Calculated properties

formula  space group  system  theory  mean density of states in a window of roughly ±0.2 eV centred on EF [states/eV per atom]  average band velocity magnitude at EF [10⁵ m/s]
tetragonal CdPbSe2  P4mm  at 1 GPa  rev-vdW-DF2  0.193  4.781
trigonal NbMoCN  P3m1  -  DFT-LDA  0.295  3.426